Simulation summary

With HSE06, we obtain for the (10-10) surface of Ta4W2Mo3 (P-3m1) (3.9 Å film) a calculated band gap of 0.00 eV.

Calculations on the (101) surface plane of Ni5 Sc4 Zr1 (P4/mmm, #123) (9.2 Å film) with PBEsol yield a surface energy per unit area of 2.01 J m-2.

Calculations on the (100) surface plane of Hf1 Se2 Sn1 Te2 (C2/m, #12) (18.6 Å film) with HSE06 yield a work function φ of 5.42 eV.

With HSE06, we obtain for a (001)-cut slab of Cs1 Li1 Pb1 Se2 (about 10 Å thick (on the ordered crystal's own axes), with K for the outermost Cs) an E_vac − E_CBM of 2.37 eV.

Calculations on the (010) surface plane of Cu1 Sc3 (Immm, #71) (4.8 Å film) with r2SCAN+D3(BJ) yield a density of electronic states g(E) within roughly 0.2 eV on either side of the Fermi level of 2.015 states/eV per atom.

With PET-OMat-S (machine-learned potential), we obtain for the (110) surface of Ta8Zn (I4/mmm) (13.6 Å film) a surface energy per unit area of 2.48 J m-2.

With HSE06, we obtain for the (110) surface of Zn2OS (I-42d) (5.2 Å film) an E_vac − E_CBM of 3.58 eV.

Calculations on a Mn-for-Al substitution (Mn_Al) (site 1 of 2) in strontium dialuminate (SrAl4O7) (C2/c, #15) (1 in 8) with HLE17 (remark: doubtful) yield a calculated largest energy gap near the Fermi level of 1.894 eV. As measured, SrAl4O7 (C2/c) has an optical gap of 5.11 eV (powder, doped with 15% Dy3+, combustion synthesis, UV absorption).

Calculations on the (101) surface of Zr4AuGa (P4/mcc) (6.3 Å film) with r2SCAN yield a density of electronic states g(E) within roughly 0.2 eV on either side of the Fermi level of 1.189 states/eV per atom.

Calculations on a neutral missing O atom (V_O) (next to 1 Ir and 5 Li) in Ir1 Li3 O4 (P-1, #2) (32-atom cell) with r2SCAN yield a mean radial displacement of the defect's first coordination shell (positive outward) of 0.205 Å and a maximum atomic displacement in the host lattice of 0.289 Å.

Calculations on an Y-for-La substitution (Y_La) in Ba3 La1 Mg4 (P4/mmm, #123) (1 in 4) with r2SCAN yield an energy of substitution of 0.07 eV.

With SOGGA11-X, we obtain for Ca1 F8 Li1 U1 (I-4, #82) a calculated energy gap between occupied and unoccupied states of 6.702 eV and a maximum site-projected spin moment of 1.004 Bohr magnetons.

With PBEsol, we obtain for the (110) surface plane of Cu1 Ga1 Hf1 Sc1 (F-43m, #216) (9.2 Å film) a surface energy per unit area of 1.57 J m-2.

Calculations on Ga1 Pt8 (I4/mmm, #139) with PET-OMat-S (machine-learned potential) yield an average volume per atom of 15.5 Å³/atom.

With r2SCAN+SOC, we obtain for the (001) surface plane of N1 Zr2 (I41/amd, #141) (9.5 Å film) a work function φ of 3.25 eV.

With r2SCAN, we obtain for an O-for-N substitution (O_N) (site 2 of 4) in C3 N4 Nb4 Ta3 (P3m1, #156) (8.33% O) a density of electronic states g(E) within roughly 0.4 eV on either side of the Fermi level of 0.417 states/eV per atom.